Calculated properties

According to r²SCAN + SOC, n-type conduction in hexagonal Sr₄Nb₂O₉ (P6₃/m) has a Seebeck coefficient at 300 K and a carrier concentration of 1e+18 cm⁻³ of -612 μV K⁻¹, a Seebeck coefficient at 300 K and a carrier concentration of 1e+19 cm⁻³ of -415 μV K⁻¹, a Seebeck coefficient at 300 K and a carrier concentration of 1e+20 cm⁻³ of -230 μV K⁻¹ and a Seebeck coefficient at 300 K and a carrier concentration of 1e+21 cm⁻³ of -107 μV K⁻¹.

At the HSE06 + SOC level, n-type conduction in orthorhombic Ag₂BiO₃ (Pnn2) shows a Seebeck coefficient at 300 K and a carrier concentration of 1e+18 cm⁻³ of -649 μV K⁻¹, a Seebeck coefficient at 300 K and a carrier concentration of 1e+19 cm⁻³ of -451 μV K⁻¹, a Seebeck coefficient at 300 K and a carrier concentration of 1e+20 cm⁻³ of -254 μV K⁻¹ and a Seebeck coefficient at 300 K and a carrier concentration of 1e+21 cm⁻³ of -74 μV K⁻¹.

At the r²SCAN + SOC level, positive charge carriers (holes) in orthorhombic BaCu₃InS₄ (Ama2) (remark: The undoped crystal's own electrons and holes change the coefficient by 10 μV/K or more up to 10¹⁸ per cm³ at 900 K, and the second set's often at heavier doping and lower temperature too. Those values hang on the gap, and on giving electrons and holes the same relaxation time. r2SCAN usually makes a gap too narrow. HSE06 gives these bands a gap of 2.03 eV) shows a Seebeck coefficient at 300 K and a carrier concentration of 1e+18 cm⁻³ of 604 μV K⁻¹, a Seebeck coefficient at 300 K and a carrier concentration of 1e+19 cm⁻³ of 407 μV K⁻¹, a Seebeck coefficient at 300 K and a carrier concentration of 1e+20 cm⁻³ of 219 μV K⁻¹ and a Seebeck coefficient at 300 K and a carrier concentration of 1e+21 cm⁻³ of 62 μV K⁻¹.

At the r²SCAN + SOC level, positive charge carriers (holes) in orthorhombic BaGeN₂ (Cmce) shows a Seebeck coefficient at 300 K and a carrier concentration of 1e+18 cm⁻³ of 590 μV K⁻¹, a Seebeck coefficient at 300 K and a carrier concentration of 1e+19 cm⁻³ of 392 μV K⁻¹, a Seebeck coefficient at 300 K and a carrier concentration of 1e+20 cm⁻³ of 203 μV K⁻¹ and a Seebeck coefficient at 300 K and a carrier concentration of 1e+21 cm⁻³ of 73 μV K⁻¹.

According to HSE06 + SOC, n-type conduction in orthorhombic Zn(NH₃)CO₃ (Pna2₁) has a Seebeck coefficient at 300 K and a carrier concentration of 1e+18 cm⁻³ of -433 μV K⁻¹, a Seebeck coefficient at 300 K and a carrier concentration of 1e+19 cm⁻³ of -240 μV K⁻¹ and a Seebeck coefficient at 300 K and a carrier concentration of 1e+20 cm⁻³ of -83 μV K⁻¹.

According to r²SCAN + SOC, positive charge carriers (holes) in triclinic GaPO₃S (P1) has a Seebeck coefficient at 300 K and a carrier concentration of 1e+18 cm⁻³ of 714 μV K⁻¹, a Seebeck coefficient at 300 K and a carrier concentration of 1e+19 cm⁻³ of 516 μV K⁻¹, a Seebeck coefficient at 300 K and a carrier concentration of 1e+20 cm⁻³ of 319 μV K⁻¹ and a Seebeck coefficient at 300 K and a carrier concentration of 1e+21 cm⁻³ of 137 μV K⁻¹.

At the r²SCAN + SOC level, positive charge carriers (holes) in tetragonal LiSi₂B (P4₂/nmc) shows a Seebeck coefficient at 300 K and a carrier concentration of 1e+18 cm⁻³ of 330 μV K⁻¹, a Seebeck coefficient at 300 K and a carrier concentration of 1e+19 cm⁻³ of 149 μV K⁻¹, a Seebeck coefficient at 300 K and a carrier concentration of 1e+20 cm⁻³ of 45 μV K⁻¹ and a Seebeck coefficient at 300 K and a carrier concentration of 1e+21 cm⁻³ of 72 μV K⁻¹.

According to r²SCAN + SOC, n-type conduction in rhombohedral CuIn₄SbS₈ (R3m) (remark: The undoped crystal's own electrons and holes change the coefficient by 10 μV/K or more up to 10¹⁹ per cm³ at 300 K, up to 10¹⁹ at 600 K and up to 10²⁰ at 900 K, and the second set's often at heavier doping and lower temperature too. Those values hang on the gap, and on giving electrons and holes the same relaxation time. r2SCAN usually makes a gap too narrow. HSE06 gives these bands a gap of 0.36 eV) has a Seebeck coefficient at 300 K and a carrier concentration of 1e+18 cm⁻³ of -40 μV K⁻¹, a Seebeck coefficient at 300 K and a carrier concentration of 1e+19 cm⁻³ of -77 μV K⁻¹ and a Seebeck coefficient at 300 K and a carrier concentration of 1e+20 cm⁻³ of -33 μV K⁻¹.